With hybrid DFT (HSE06), we obtain for free-standing hexagonal BN monolayer with one N atom replaced by Ga (remark: the conduction band edge is a weakly bound state; such values missed their lab check) a (0/+1) charge transition level below the CBM of 4.09 eV and a (-1/0) charge transition level below the CBM of 1.05 eV.

With HISS, we obtain for amorphous InGaZnO₄ containing an O_i defect (at a site where it rests at charge 0 as a peroxide ion, with O bonded to Zn at 2.05 Å, Ga at 2.07 Å, and O bonded to Ga at 1.95 Å, Zn at 2.10 Å, In at 2.28 Å) (remark: a learned potential made the glass; not checked against measurements, and a related check on crystals missed; one site in one model) a (-2/0) charge transition level below the CBM of 1.57 eV and a (-2/0) charge transition level above the VBM of 1.69 eV.

Calculations on O-site F in amorphous In-Ga mixed oxide ([In]:[Ga] = 2:1) (O site, original bond lengths 1.81 Å (Ga), 2.14 Å (In), 2.28 Å (In)) with HSE06 (relaxed in HSE06) (remark: a learned potential made the glass; not checked against measurements; one site in one model) yield a (-1/+1) charge transition level below the CBM of -1.53 eV.

With HSE06 (relaxed in HSE06), we obtain for O-site N in amorphous Ga-Zn mixed oxide ([Ga]:[Zn] = 1:5) (O site, originally CN = 4 with r(O–Zn) = 1.90, 1.95, 1.99, 2.06 Å) (remark: a learned potential made the glass; not checked against measurements, and a related check on crystals missed; one site in one model) a (0/+1) charge transition level below the CBM of 1.44 eV, a (-1/0) charge transition level below the CBM of 1.07 eV, a (-1/+1) charge transition level above the VBM of 1.29 eV, a (0/+1) charge transition level above the VBM of 1.10 eV and a (-1/0) charge transition level above the VBM of 1.47 eV.

Calculations on one N atom replacing one O atom in amorphous In-Ga-Zn oxide (In:Ga:Zn atomic ratio 3:1:1) (at the oxygen site whose three bonds to indium measured 2.06, 2.06 and 2.17 Å before defect formation) with DFT (r2SCAN) (remark: a learned potential made the glass; not checked against measurements, and a related check on crystals missed; the RPA puts such levels lower in energy; one site in one model) yield a (-1/+1) charge transition level below the CBM of 0.33 eV.

Calculations on one N atom replacing one O atom in amorphous In-Ga-Zn oxide (In:Ga:Zn atomic ratio 4:1:1) (at the oxygen site whose three bonds to indium measured 2.11, 2.11 and 2.11 Å before defect formation) with HISS (remark: a learned potential made the glass; not checked against measurements, and a related check on crystals missed; one site in one model; may include the glass's own relaxation) yield a (-1/+1) charge transition level below the CBM of 1.19 eV and a (-1/+1) charge transition level above the VBM of 1.91 eV.

Calculations on a peroxide O-O bond arising from self-trapping of holes (net charge +2) in the amorphous Ga₂O₃ network (average over sites at the VBM) with DD-PBE0 (remark: a learned potential made the glass; not checked against measurements, and a related check on crystals missed) yield a (0/+2) charge transition level below the CBM of 2.97 eV and a (0/+2) charge transition level above the VBM of 1.86 eV.

With DD-PBE0, we obtain for one N atom replacing one O atom in amorphous In-Ga-Zn oxide (In:Ga:Zn atomic ratio 10:1:1) (where the host O had bonds of 1.97, 2.13, 2.15 and 2.21 Å to Zn, In, Ga and In, respectively) (remark: a learned potential made the glass; not checked against measurements, and a related check on crystals missed; one site in one model) a (-1/+1) charge transition level below the CBM of 0.56 eV and a (-1/+1) charge transition level above the VBM of 2.24 eV.